Simulation summary

- Sn4La3 (No. 63): r2SCAN meta-GGA elastic modulus c44 29.1 GPa, elastic modulus c55 45.5 GPa, elastic modulus c66 35.6 GPa
- Al8Cu4Yb (No. 139): r2SCAN meta-GGA bare Drude plasma energy 4.37 eV, minimum Drude plasma frequency over polarization directions 4.17 eV, lowest plasmon excitation energy 16.35 eV, −ε1/ε2 at 633 nm 0.10, fraction of incident sunlight absorbed by an opaque specimen 33 %, luminous transmittance T_lum for a 10 nm thin film 12 %
- Ni7VAs2 (No. 139): r2SCAN meta-GGA ⟨V_Bader⟩(V) 9.3 Å3, ⟨V_Bader⟩(Ni) 11.8 Å3, ⟨V_Bader⟩(As) 15.6 Å3
- FeNiMgLaO6 (No. 7): r2SCAN+U average Bader charge of La 2.17 e, average Bader charge of Mg 1.77 e, average Bader charge of Ni 1.39 e, average Bader charge of Fe 1.96 e, average Bader charge of O -1.22 e
- Al6Ga12Pd (No. 148): r2SCAN meta-GGA number of electrons in occupied 3p states per Al atom 2.0, EF-referenced center of mass of the occupied Al 3p partial DOS -4.41 eV
- CeK3F7 (No. 8): HSE06 hybrid DFT computed band gap Eg 5.2 eV
- Ba3Sb2F (No. 63): r2SCAN+rVV10 Ba 5d partial density of states at the Fermi level per eV per Ba atom 0.11, Sb 5s partial density of states at the Fermi level per eV per Sb atom 0.008, Sb 5p partial density of states at the Fermi level per eV per Sb atom 0.61, F 2p partial density of states at the Fermi level per eV per F atom 0.006
- YBe2B5O11 (No. 33): r2SCAN meta-GGA computed smallest valence-to-conduction band separation at the same k-point 6.01 eV
- Np2LiK3Se6 (No. 12): r2SCAN+rVV10 splitting between the top valence band and the next same-spin band 0.04 eV
- PuAgRbCl5 (No. 15): r2SCAN+rVV10 electron band mass 22.00 m_e
- Mg3La4 (No. 139): r2SCAN meta-GGA worst-axis ρ0λ 19.7 ×10⁻¹⁶ Ω m²
- KCuNpCl6 (P-31c): r2SCAN+U+rVV10 dNN(Cu–Cl) 2.54 Å, dNN(Np–Cl) 2.62 Å, dNN(K–Cl) 3.07 Å